Simulation summary

Ca2YS3 in P-3m1 was studied in PBEsol, where its density of states within about 0.2 eV of the Fermi level equals 0.215 states/eV per atom, its shear modulus (Hill average) equals 49.08 GPa, its Young's modulus (Hill average) equals 120.5 GPa, its elastic constant C11 equals 136.4 GPa, its elastic constant C12 equals 36.15 GPa and its elastic constant C13 equals 48.99 GPa.
Within rev-vdW-DF2, Ru5Ge2Si3 in P4/mmm, No. 123 is found to have a density of states within about 0.2 eV of the Fermi level of 0.153 states/eV per atom.